- rhodium aluminide (RhAl) [Pm-3m], Mg replacing Rh (Mg(Rh)), chemical-potential range limited by precipitation of the pure elements or by vacancies forming spontaneously, without other compounds as competing phases: optB86b-vdW on r2SCAN geometries (remark: not checked against measurements) dissolution energy of Mg from bulk Mg (Rh-rich) 2.65 eV, dissolution energy of Mg from bulk Mg (Al-rich) 0.92 eV
- bare Au(111), reaction CoCp(CO)2 → Co(C5H5)(CO)* + CO* (dissociative adsorption), 1.16 nm² cell: RPBE//r2SCAN+rVV10 (remark: r2SCAN+rVV10 missed its lab check on barriers) activation barrier from the adsorbed state 0.75 eV, ETS − E(separated reactants) 1.58 eV, activation energy of the reverse reaction 0.19 eV, overall activation energy, largest rise from any state to a later one 1.58 eV
- Si on Se's site in free-standing monolayer GaSe: HSE06 (remark: a lower bound, as the guest's own compounds aren't counted; not checked against measurements) energy of formation when neutral, gallium-rich, taking silicon from its diamond-structure crystal 1.54 eV, energy of formation when neutral, selenium-rich, taking silicon from its diamond-structure crystal 2.96 eV
- S-adsorbed Rh(111) (θ = 1.3 S/nm², initially adsorbate-free surface), removal of one surface atom as Rh(g), 0.75 nm² supercell: r2SCAN+rVV10 (remark: not checked against measurements; an upper bound; its electronic state is in doubt; r2SCAN+rVV10's magnetism here may be an artefact) energy of removal at the most favourable site found, using surface ligands where any are needed 7.57 eV
- the transition state of the gas-phase protolysis Rh(hfac)(CO)2 + (CH3)2NNH2 → Rh(CH3N(CH3)NH)(CO)2 + Hhfac, singlet path, step 1 of 2; Hhfac: hexafluoroacetylacetone (enol), hfac: hexafluoroacetylacetonate: ωB97X-D3(BJ) abs(ν_imag) 59 cm-1, Hirshfeld fragment charge (first reactant) -0.41 e
- F diffusion along the coherent interface of Ir(111) with Ru(0001), near-coincidence match 1:1, rotated through 0°, Ru layer strained in plane by 0.5% and 0.5%: PBEsol (remark: the same calculation in r2SCAN missed its lab check; an idealized interface) relative stability of substitutional F (energy above the lowest-energy F state there) 0.00 eV, substitutional fluorine–iridium vacancy pair energy relative to the most stable fluorine state there 0.84 eV, energy of interstitial F above the most favourable F configuration there 2.01 eV
- bare (111)-oriented aluminum surface, Cl atom (bonded to Ta; Cl-Ta 2.43 Å) of intact adsorbed TaCl5, at a coverage of 0.91/nm²: PBEsol ΔSCF on r2SCAN+rVV10 geometries (remark: its lab check passed, but had no case like this) BE(Cl 2p3/2) relative to the Fermi edge with single-line experimental calibration 198.28 eV
- rhodium monosilicide (RhSi) [Pnma], vacancy-mediated Ge diffusion, at a Si lattice site with a paired Si vacancy, cell axes ordered b < a < c: PBEsol on r2SCAN geometries (remark: not checked against measurements) vacancy–solute binding energy, positive for attraction 0.10 eV
- gaseous Al(iPr)Cl, name: chloro(isopropyl)aluminium: binary-encounter-Bethe (BEB) theory on G0W0 levels//ωB97X-D3(BJ) (remark: not checked against measurements) ionization rate constant Kiz for Maxwellian electrons at Te = 2 eV 6.1e-16 m³/s, ionization rate constant Kiz for Maxwellian electrons at Te = 3 eV 4.3e-15 m³/s, ionization rate constant Kiz for Maxwellian electrons at Te = 5 eV 2.5e-14 m³/s, ionization rate constant Kiz for Maxwellian electrons at Te = 10 eV 1.2e-13 m³/s
- clean anatase-TiO2(101), reaction TiCl4 → TiCl3* + Cl* (dissociative adsorption), cell area 1.16 nm²: r2SCAN+rVV10 TS bond length of the new Ti-O bond 1.79 Å, TS bond length of the new Cl-Ti bond 2.32 Å, saddle-point distance R(Ti···Cl) of the bond broken in the reaction 3.13 Å
- subsurface interstitial S under the Ti(0001) surface, 1.9 S atoms/nm², most stable site 2.15 to 4.3 Å deep: rev-vdW-DF2 (remark: this method missed its lab check on pure metals; magnetic, but relaxed without spin) energy change on absorbing S from H2S(g) and releasing H2(g) (negative if energetically favourable) -2.36 eV, E − E(S on surface) 1.10 eV
- tungsten monocarbide (WC) [P-6m2], structure type WC, shear plane (0001), shear direction [1-100], constant 4 GPa confining pressure, otherwise relaxed, stress and strain zeroed after hydrostatic loading: r2SCAN stiffness of the softest long-wavelength acoustic mode at a shear strain of 14% 69.7 GPa
- N2O on the (0001) surface of ruthenium precovered with 2.9 PF3 species per nm², supercell area of 1.02 nm²: RPBE//rev-vdW-DF2 (remark: the same calculation in rev-vdW-DF2 missed its lab check on clean surfaces; an adsorbed state may be short-lived) change in adsorbate binding energy from the clean surface (positive = weakened, negative = strengthened) 0.30 eV
- amorphous In-Ga-Zn oxide (In:Ga:Zn = 3:2:1), O atom (bonded to 3 In and 1 Zn; 2.97 Å from the defect) at an O vacancy (charge 0; the missing O was bonded to 2 In, 1 Ga and 1 Zn; nearest metals Ga at 1.5 Å, In at 2.1 Å, In at 2.6 Å, Zn at 2.9 Å and Zn at 3.0 Å): r2SCAN (remark: not checked against measurements; a learned potential made the glass; with the core hole its sign may differ) ΔEB(O 1s, initial state) with respect to the pristine-film O average -0.26 eV, O 1s binding energy shift in the initial-state approximation, relative to the same atom without the defect 0.20 eV
- monoclinic hafnium(IV) oxide, oxygen divacancy (v(O)–v(O)), O sites: CN = 4 to Hf, d_avg = 2.20 Å, and CN = 3 to Hf, d_avg = 2.08 Å, M = 0 μB (q = +2), 1 μB (q = +1), metastable at q = +2: HSE06 (remark: the pair isn't bound at some charges; the host also self-traps holes; such energies were too low in their lab check) classical (Franck-Condon) emission energy for radiative hole capture at charge +1 2.80 eV, vertical photoionisation energy for hole release from charge state +2 4.45 eV
- a-In-Ga-O (cation ratio In:Ga = 1:5), O atom (bonded to 1 In and 2 Ga; 2.85 Å from the defect) at an O vacancy (charge 0; the missing O was bonded to 1 In and 2 Ga; nearest metals Ga at 1.5 Å, In at 1.8 Å, Ga at 2.3 Å, Ga at 3.2 Å and Ga at 3.4 Å): r2SCAN (remark: not checked against measurements; a learned potential made the glass; with the core hole its sign may differ) ΔEB(O 1s, initial state) with respect to the pristine-film O average 0.59 eV, O 1s binding energy shift in the initial-state approximation, relative to the same atom without the defect 0.04 eV
- 4H-carborundum, Ge–B complex (Ge(Si)–B(C)), lowest-energy structure taken separately for each charge: DD-r2SCAN (remark: the spin is unsure; not checked against measurements) relaxation volume of the defect with charge +1, electron chemical potential at the VBM 7.3 Å³, relaxation volume ΔV_rel of the +1 charge state, Fermi energy at the conduction band edge 7.8 Å³, strain derivative of the defect formation energy, dE_f/dε, for biaxial tension in the (001) plane, q = +1, EF at the VBM -145 meV/%, dE_f/dε for uniaxial stress ∥ [100] (ε > 0 in tension, q = +1, EF = E_VBM, min. over orientations) -66 meV/%, max. dE_f/dε over orientations (uniaxial stress ∥ [100], tensile ε > 0, q = +1, EF = E_VBM) -54 meV/%
- surface reaction SiH3CH3* → CH3* + SiH3* over Si-terminated tetragonal WSi2(112) pre-covered by 6.4 Br atoms per square nanometre, supercell area of 1.24 nm²: harmonic transition-state theory on rev-vdW-DF2 (remark: this method missed its lab check on clean surfaces' barriers; the layer has a lower arrangement that the search missed; the surface itself rearranges; the layer rearranges into a higher form than its reference, and a lower one may exist; only an estimate, as no saddle converged) log₁₀ of the reaction probability per gas-surface collision at 300 °C, without blocking by the layer -23.8
- F/NH-terminated a-Si3N4 (4.3 F/nm², 4.3 NH/nm²), etch step (*N)3SiF + HF(g) + NH3(g) → (*N)2SiF2 + *NH + NH3(g) (HF breaking the Si-N back bond, with NH3 as the proton's relay), Si site with initial bond lengths Si-F 1.58 Å and Si-N 1.73, 1.77, 1.80 Å, breaking the 1.80 Å bond, 1.16 nm² cell: HSE06-D3(BJ)//r2SCAN+rVV10 (remark: not checked against measurements; one patch of a glass that a learned potential made; one site of one small amorphous model; the surface is metastable, as it has a lower form) co-adsorption energy of the two reactant molecules (negative if bound) -1.34 eV
- hydroxylated α-Al2O3(0001), with 15.3 bridging OH per nm², C atom (bonded to 2 H, C and Al; one of 3 alike) of intact adsorbed Al(iBu)3, coverage 0.73 per nm²: r2SCAN on r2SCAN+rVV10 geometries C Bader charge (ground state) -0.66 e, QTAIM charge of C in the presence of the core hole, including the hole's charge -1.32 e, Bader electron gain ΔN of the adsorbate in response to core ionization (overestimates the transferred charge) 0.09, full span of initial-state C 1s XPS shifts within the set of like atoms (highest − lowest) 0.16 eV
- O vacancy with added NH near the interface of SiO2 on Si0.75Ge0.25(001) strained to Si, 0.3 Å deep in Si0.75Ge0.25, measured from interface 1: r2SCAN (remark: one site in one model; not checked against measurements) free-radical NH binding energy (positive for binding), total charge 0 unchanged 6.17 eV, NH dissociation energy to the free NH radical, Fermi level at the valence-band edge of Si0.75Ge0.25 6.17 eV, Eb relative to an isolated NH radical (positive if bound), EF at midgap of Si0.75Ge0.25 6.17 eV, binding energy (positive if bound) relative to a free NH radical, Fermi level at the CBM of Si0.75Ge0.25 6.17 eV
- ligand redistribution Ta(CH3O)5(g) + AlCl3(g) → Ta(CH3O)4Cl(g) + Al(CH3O)Cl2(g): transition-state theory with Eckart tunneling on ωB97M-V//ωB97X-D3(BJ) (remark: not checked against measurements; in ωB97M-V at 300 °C it's limited by collisions, so only an upper bound; overstated, as the saddle lies below the reactants; the pair may be trapped as a complex) decadic logarithm of the fraction of reactive collisions in the infinite-pressure limit at 100 °C 0.0, decadic logarithm of the fraction of reactive collisions in the infinite-pressure limit at 200 °C 0.0, decadic logarithm of the fraction of reactive collisions in the infinite-pressure limit at 300 °C 0.0, decadic logarithm of the fraction of reactive collisions in the infinite-pressure limit at 400 °C 0.0
- amorphous In-Ga-Zn-O (In:Ga:Zn = 2:1:3), O atom (bonded to 2 In and 2 Zn; 3.59 Å from the defect) at interstitial H (charge +1; as a hydroxyl; nearest metals Zn at 2.4 Å, Ga at 2.4 Å, In at 2.4 Å, Zn at 2.6 Å and In at 2.7 Å): r2SCAN (remark: not checked against measurements; a learned potential made the glass; includes a lasting rearrangement of the glass; without the cell's charged background, about 0.2 eV higher per unit of positive charge; with the core hole its sign may differ) ΔEB(O 1s, initial state) with respect to the pristine-film O average 0.15 eV, O 1s binding energy shift in the initial-state approximation, relative to the same atom without the defect 0.38 eV
- α-cristobalite SiO2(101) with 4.9 single silanols per nm², band of the O-H stretch of weakly hydrogen-bonded OH bonded to Si (the lower in wavenumber of 2 such; one mode per cell) at the reacting site before the step O-HfBr3* + NH3 → O-HfBr2(NH2)* + HBr (earlier: HfBr4 binds at O-H and loses Br as HBr), 1.6 nm² cell: rev-vdW-DF2 mean bond length ⟨r⟩ of the stretching bonds 0.981 Å